1. InCl3 (indium(III) chloride), two-dimensional crystal: HSE IP 9.2 eV
2. InSiTe3, two-dimensional crystal, in-plane εxx = εyy = +3%: HSE IP 5.9 eV